Computed values

crystal	space group	system	theory	remark	result
amorphous SiO2 (densified)	-	reaction Si-O + NH3 → Si-NH2 + H-O of one molecule with one Si-O bond, attack at the Si of one SiO4 unit, 1.61 Å bond taken as typical, leaving O shared by 2 Si with a bridging angle of 148°	PBE0-D3(BJ) on r²SCAN+rVV10 geometries	the glass is a bond-switching model	calculated gamma-point energy gap of the simulation cell before exposure to the molecule 8.19 eV; calculated Γ-point band gap of the supercell in the pre-reaction complex 6.25 eV; calculated cell bandgap at the Γ point after the reaction 7.67 eV
ferroelectric orthorhombic hafnium oxide	-	silicon replacing hafnium paired with silicon replacing hafnium (Si_Hf–Si_Hf), defect charge -2, C1 point symmetry	RPBE at r²SCAN's lattice	-	average distance to 3 neighbouring O atoms from the defect Si whose closest O is nearer 1.669 angstrom; avg. Si–O separation (3 O neighbours, Si of the defect more distant from its closest O) 1.674 angstrom
a-InGaZnO4 (cooling rate 3 K/ps)	-	O atom (bonded to 2 In and 2 Zn; 3.51 Å from the defect) at an O vacancy (charge 0; the missing O was bonded to 1 In, 1 Ga and 1 Zn; nearest metals Zn at 1.5 Å, In at 1.6 Å, Ga at 2.6 Å, Ga at 3.3 Å and In at 3.7 Å)	DFT (r2SCAN)	such values missed their lab check; a learned potential made the glass	¹⁷O quadrupole coupling C_Q (eQV_zz/h) 3.11 MHz; asymmetry parameter η of the electric field gradient tensor 0.38
gas-phase dissociative ionization e⁻ + P(iPr)3 → P(iPr)2 + iPr⁺ + 2 e⁻	-	-	B2GP-PLYP-D3(BJ)//ωB97X-D3(BJ)	not checked against measurements	thermochemical onset at 0 K 10.03 eV
clean AlN(10-10)	-	etch step CHF3(g) → CF2 (near the surface, with no covalent bond to it) + F (on 1 Al) + H (on 1 N) (CHF3 breaking its C-F bond), computational cell spanning 0.93 nm² in the surface plane	r²SCAN+rVV10	other bonds change too; charges from the smooth valence density	total Bader charge of the gas-derived atoms at the transition state -0.19 e
gas-phase silyl-transfer TS leading from the reactants MoOF4 and Si2Cl6 to the products MoO(SiCl3)F3 and SiCl3F	-	on the singlet potential energy surface	ωB97X-D3(BJ)	-	bond-breaking Mo···F distance 2.21 angstrom; breaking-bond Mo-F MBO 0.26; d(Si–Si) of the breaking bond 2.63 angstrom; Mayer bond order of the breaking Si-Si bond 0.56; Mo-Si distance (forming bond) 3.13 angstrom; Mayer bond index for the forming Mo-Si bond 0.27
non-crystalline Ga-Zn oxide of metal composition Ga:Zn = 5:1	-	O atom (bonded to 2 Ga and 1 Zn at 1.83 to 2.06 Å), undefected host, quenched structure no. 6	DFT (r2SCAN)	such values missed their lab check; a learned potential made the glass	¹⁷O quadrupole coupling C_Q (eQV_zz/h) -3.81 MHz; asymmetry parameter η of the electric field gradient tensor 0.17
CuZn	Pm-3m	in tension along [100], other stresses relaxed	RPBE	the same calculation in r2SCAN missed its lab check; so low a stress is rough, and there may be a later peak	theoretical tensile strength, taken at the first true-stress peak 0.46 GPa
second reaction intermediate for Si–N bond cleavage by HF in the silicon nitride cluster model Si(NH2)2(OH)-NHSiH3 in aqueous solution	-	4 further explicit waters, etchant at 1 mol/L, associative path; at this point: adduct	ωB97M-V/SMD//B3LYP-D4	-	Wiberg bond order between the central Si and the leaving N 0.43; IAO charge on the central Si atom 1.83 e; IAO partial charge of the leaving nitrogen atom -0.94 e; Wiberg index of the Si–F bond just formed 0.56
gas-phase reaction MoF6 + HBr → MoBrF5 + HF	-	-	ωB97M-V//ωB97X-D3(BJ)	this method missed its lab check on transition metals' reaction enthalpies	reaction enthalpy ΔHr (298 K) 39.0 kJ mol⁻¹; reaction Gibbs energy ΔrG at 100 °C and 1 bar 35.0 kJ mol⁻¹; reaction Gibbs energy ΔrG at 200 °C and 1 bar 34.0 kJ mol⁻¹; reaction Gibbs energy ΔrG at 300 °C and 1 bar 33.0 kJ mol⁻¹; reaction Gibbs energy ΔrG at 400 °C and 1 bar 32.0 kJ mol⁻¹
a-HfO2-coated a-In2O3	-	O atom (bonded to 1 H at 0.98 Å and 2 In at 2.15 to 2.18 Å; bonded to the added H; 5.6 Å into the amorphous In2O3 from the interface) at Al on In's site with added H (charge +3; 4.1 Å into the amorphous In2O3 from the interface) in a stack	PBEsol ΔSCF on HSE06 geometries	atoms' shifts narrowly missed their lab check; one small model of the interface; includes a wider rearrangement of the stack	O 1s core-level shift (CLS) referenced to the same atom in the defect-free cell 2.36 eV; initial-state term of ΔEB(O 1s) relative to the same atom in the defect-free model 1.63 eV; core-hole screening contribution to the O 1s shift with respect to the same atom in the absence of the defect 0.73 eV
a-Al2O3 between two TaN(001) contacts (4.8 extra O/nm²)	-	Al atom (bonded to 5 O at 1.75 to 1.99 Å; bonded to the added O; 3.8 Å into the amorphous Al2O3 from the electrode's outer plane) at interstitial O (2.0 Å into the amorphous Al2O3 from the electrode's outer plane) in a stack	r²SCAN ΔSCF	atoms' shifts narrowly missed their lab check; one small model of the interface; the stack has a lower, rebuilt form; includes a wider rearrangement of the stack; atoms move off their sites; the oxide's binding energies are probably too high	Fermi-level-referenced Al 2p binding energy (calibrated with one measured line) 74.63 eV
hexagonal lanthanum oxide	-	vanadium replacing lanthanum, charge 0, spin 1, about C3v symmetry, nucleus: La with 7 O at 2.36 to 2.75 Å, 3.93 Å from the atom with the most spin, mean of 6 alike	r²SCAN on HSE06 geometries	hardly checked against measurements for such a metal; the isotropic part lacks core polarization	A_iso(¹³⁹La) -2.66 MHz; b(¹³⁹La) (A∥ = a_iso + 2b) -0.24 MHz
non-crystalline Ga-Zn oxide of metal composition Ga:Zn = 1:1	-	O atom (bonded to 1 Ga and 3 Zn; 3.24 Å from the defect) at an O vacancy holding one H (charge +1; as H on metal; the missing O was bonded to 2 Ga and 1 Zn; nearest metals Ga at 1.6 Å, Ga at 2.0 Å, Zn at 2.5 Å, Zn at 3.1 Å and Zn at 3.3 Å)	HSE06 on r²SCAN geometries	such values missed their lab check; a learned potential made the glass	¹⁷O quadrupole coupling C_Q (eQV_zz/h) -4.07 MHz
Co(0001) (clean surface)	-	surface Co atom (bonded to 9 Co, and to C and O of the adsorbate; level with the adsorbate-free surface's top heavy atom) beside intact adsorbed CF3COOH, coverage = 1.19/nm2	r²SCAN ΔSCF on r²SCAN+rVV10 geometries	its lab check passed, but had no case like this; its calibration, in a metal, may not carry over; about the mean of a spin-split line	Co 2p3/2 core-level binding energy relative to EF (calibrated against one experimental peak) 778.45 eV
cassiterite (tin dioxide)	-	antimony replacing tin paired with nitrogen replacing oxygen (Sb_Sn–N_O), charge +1, spin 1/2, about Cs symmetry, nucleus: Sn with 5 O at 2.02 to 2.07 Å and 1 N at 2.14 Å, 2.14 Å from the atom with the most spin	PBEsol on HSE06 geometries	the isotropic part lacks core polarization	a_iso(¹¹⁹Sn) 234 MHz; anisotropic ¹¹⁹Sn hyperfine coupling constant b (A∥ = a + 2b) 6.35 MHz
amorphous multicomponent oxide with In, Ga and Zn cations in a mole ratio of 1:3:6	-	Zn atom (bonded to 3 O and 1 H; to 4 O without the defect; 1.75 Å from the defect) at an O vacancy holding one H (charge +1; as H on metal; the missing O was bonded to 1 Ga and 3 Zn; nearest metals Zn at 1.6 Å, Ga at 2.3 Å, Zn at 2.5 Å, Ga at 3.0 Å and Zn at 3.2 Å)	LAK on r²SCAN geometries	such values missed their lab check; a learned potential made the glass	⁶⁷Zn quadrupole coupling constant (C_Q) -15.0 MHz
amorphous In-Ga-Zn oxide (In:Ga:Zn = 1:2:1)	-	O atom (bonded to 1 In, 1 Ga and 1 Zn at 1.81 to 2.14 Å), defect-free, quenched sample 7	DFT (r2SCAN)	such values missed their lab check; a learned potential made the glass	¹⁷O quadrupole coupling C_Q (eQV_zz/h) 5.37 MHz; asymmetry parameter η of the electric field gradient tensor 0.14
amorphous multicomponent oxide with In, Ga and Zn cations in a mole ratio of 4:1:1	-	O atom (bonded to 3 In; 3.14 Å from the defect) at interstitial H (charge -1; as a hydroxyl; nearest metals Zn at 2.3 Å, In at 2.6 Å, In at 2.6 Å, Zn at 2.9 Å and In at 3.0 Å)	HSE06 on r²SCAN geometries	such values missed their lab check; a learned potential made the glass; it may ionize in a larger cell; metals trap two of the electrons, and in HSE06 such forms are almost never as stable as charge +1	¹⁷O quadrupole coupling C_Q (eQV_zz/h) 4.68 MHz
N vacancy near the interface of SiO2 on the polar faces of Al0.25Ga0.75N	-	0.7 Å into the Al0.25Ga0.75N from interface 2, the N face, (000-1), of Al0.25Ga0.75N against SiO2, at a site bonded to 1 Al + 2 Ga + 1 Si, Fermi level at the VBM of Al0.25Ga0.75N, against N2 molecules	hybrid DFT (HSE06)	one site in one model; the defect moves or rebonds away from this site; includes a wider rearrangement of the stack; its rebonding leaves an atom further out short of a bond; not checked against measurements	E_f (q = +2) -0.85 eV
hexagonal gallium nitride	-	fluorine in an interstitial position paired with scandium replacing gallium (F_i–Sc_Ga), total magnetic moment 1 μB for q = 0 and 0 μB for q = -1	DD-r²SCAN	one charge is never the lowest (negative U); from an extrapolated curve; such barriers missed their lab check, and real ones can be far lower	electron capture barrier from Marcus theory (initial charge state 0) 0.29 eV; Eb,p (classical, CC diagram, q = -1 before capture) 0.05 eV; Marcus activation energy for hole capture by the defect in charge state -1 0.10 eV
H_i defect in amorphous In-W oxide, cation ratio In:W = 14:1	-	mean over samples	DD-PBE0 + transition-state theory with r²SCAN prefactors	a learned potential made the glass; the activation energy is too high, to judge by measurements on In-Ga-Zn oxides	log10(D [cm²/s]) (q = +1, T = 100 °C) -18.3; log10(D [cm²/s]) (q = +1, T = 200 °C) -14.8; log10(D [cm²/s]) (q = +1, T = 300 °C) -12.5; log10(D [cm²/s]) (q = +1, T = 400 °C) -10.9
Ge:Cd (Fd-3m, 3.12 at.% substitutional, N_Cd = 1.4×10²¹ cm⁻³)	-	periodic dopants in charge state q = 0, undoped lattice parameters from r2SCAN, w/o SOC, CB edge taken as Ec(L)	DFT (r2SCAN)	not checked against measurements	conduction band energy at the Γ point with respect to the CBM in the pristine host -0.062 eV; change from undoped to doped in the band-edge-referenced energy of the conduction valley at k = 0 0.015 eV; energy of the conduction-band valley 0.81 of the way from the zone centre to X in the undoped crystal, measured from the conduction-band edge 0.346 eV; change with doping in the height above the conduction band edge of the valley lying 0.81 of the way from Γ to X 0.004 eV
bare m-WO3(001) surface	-	etch step SOCl2(g) → 2 Cl (each on 1 W) + SO (on 1 O) (SOCl2 breaking its S-Cl bond), simulation cell with a 1.08 nm² cross-section parallel to the surface	transition-state theory on HSE06-D3(BJ)//r²SCAN+rVV10	not checked against measurements	log10 of the gas-surface reaction rate per open site in s⁻¹ at 1 Torr and 25 °C, gas phase as the initial state -5.3; log10 of the gas-surface reaction rate per open site in s⁻¹ at 1 Torr and 250 °C, gas phase as the initial state -3.0; log10 of the gas-surface reaction rate per open site in s⁻¹ at 1 Torr and 600 °C, gas phase as the initial state -1.6; log10 of the kinetic constant in s⁻¹ for the adsorbed molecule passing over the barrier at 25 °C -3.7; log10 of the kinetic constant in s⁻¹ for the adsorbed molecule passing over the barrier at 250 °C 3.0; log10 of the kinetic constant in s⁻¹ for the adsorbed molecule passing over the barrier at 600 °C 6.5